First-principles data

compound & case & theory & remark & result \\
\hline
surface reaction CCNH_ads → CCN_ads + H_ads on NiSi(111), Ni/Si termination & - & harmonic transition-state theory on r2SCAN+rVV10//rev-vdW-DF2 & the same calculation in rev-vdW-DF2 missed its lab check on barriers & log10 of the forward rate constant in s⁻¹ (200 °C) -0.5; log10 of the forward rate constant in s⁻¹ (300 °C) 2.0; log10 of the forward rate constant in s⁻¹ (400 °C) 3.7; log10 of the backward rate constant in s⁻¹ (300 °C, per site at unit coverages) -0.8 \\
the reaction CH2CCH2* → CH2CCH* + H* on Mo(321) & - & harmonic transition-state theory on optB88-vdW//rev-vdW-DF2 & the same calculation in rev-vdW-DF2 missed its lab check on barriers & log10 of the forward rate constant in s⁻¹ (200 °C) 9.8; log10 of the forward rate constant in s⁻¹ (300 °C) 10.4; log10 of the forward rate constant in s⁻¹ (400 °C) 10.8; log10 of the backward rate constant in s⁻¹ (300 °C, per site at unit coverages) 2.5; log10 of the reaction probability per collision from the gas (300 °C) 0.0 \\
reaction Ru(Me-amd)2(CO)2* → Ru(Me-amd)2(CO)* + CO* on Ru(0001) precovered with 5.0 H per nm² & 1.59 nm² cell, Me-amd: N,N'-dimethylacetamidinate & harmonic transition-state theory on RPBE//rev-vdW-DF2 & the search may have missed a lower arrangement of the layer; may be too fast, as any rise to the separated fragments isn't counted & log10 of the forward rate constant in s⁻¹ (200 °C) 5.6; log10 of the forward rate constant in s⁻¹ (300 °C) 6.8; log10 of the forward rate constant in s⁻¹ (400 °C) 7.6; log10 of the reaction probability per collision from the gas (300 °C, if the layer doesn't block it) -16.5 \\
H loss from cyclo[CCHCH(O)CHCHCH]* to the surface, giving cyclo[CCCH(O)CHCHCH]* + H*, on Rh(211) & - & harmonic transition-state theory on rev-vdW-DF2 & this method missed its lab check on barriers & log10 of the forward rate constant in s⁻¹ (200 °C) 11.4; log10 of the forward rate constant in s⁻¹ (300 °C) 11.7; log10 of the forward rate constant in s⁻¹ (400 °C) 12.0; log10 of the backward rate constant in s⁻¹ (300 °C, per site at unit coverages) 7.1 \\
bond cleavage in adsorbed MoO2 yielding MoO* + O* on the Mo/Si termination of tetragonal MoSi2(110) & - & harmonic transition-state theory on rev-vdW-DF2 & this method missed its lab check on barriers & log10 of the forward rate constant in s⁻¹ (200 °C) -2.4; log10 of the forward rate constant in s⁻¹ (300 °C) 0.2; log10 of the forward rate constant in s⁻¹ (400 °C) 2.0; log10 of the backward rate constant in s⁻¹ (300 °C, per site at unit coverages) 8.4 \\
the reaction N2H4* → NH2NH* + H* on Ir(111) precovered with 1.9 (MeCp) per nm² & 1.61 nm² cell & harmonic transition-state theory on optB88-vdW//rev-vdW-DF2 & the same calculation in rev-vdW-DF2 missed its lab check on clean surfaces' barriers & log10 of the forward rate constant in s⁻¹ (200 °C) 5.3; log10 of the forward rate constant in s⁻¹ (300 °C) 6.4; log10 of the forward rate constant in s⁻¹ (400 °C) 7.3; log10 of the backward rate constant in s⁻¹ (300 °C, per site at unit coverages) 5.4 \\
the reaction cyclo[CH2CH2CH2CH2CH]* → cyclo[CH2CH2CH2CHCH]* + H* on Al-terminated γ-TiAl(110) & - & harmonic transition-state theory on r2SCAN+rVV10//rev-vdW-DF2 & the same calculation in rev-vdW-DF2 missed its lab check on barriers; the slab's lower magnetic state isn't used & log10 of the forward rate constant in s⁻¹ (200 °C) 5.3; log10 of the forward rate constant in s⁻¹ (300 °C) 6.6; log10 of the forward rate constant in s⁻¹ (400 °C) 7.5; log10 of the backward rate constant in s⁻¹ (300 °C, per site at unit coverages) 3.2 \\
loss of one Cl atom from adsorbed AlH(CH3)Cl to the surface, forming AlH(CH3)* and Cl*, on Al-terminated RuAl(100) & - & harmonic transition-state theory on r2SCAN+rVV10//rev-vdW-DF2 & the same calculation in rev-vdW-DF2 missed its lab check on barriers & log10 of the forward rate constant in s⁻¹ (200 °C) 5.0; log10 of the forward rate constant in s⁻¹ (300 °C) 6.4; log10 of the forward rate constant in s⁻¹ (400 °C) 7.4; log10 of the backward rate constant in s⁻¹ (300 °C, per site at unit coverages) 11.8; log10 of the reaction probability per collision from the gas (300 °C) 0.0 \\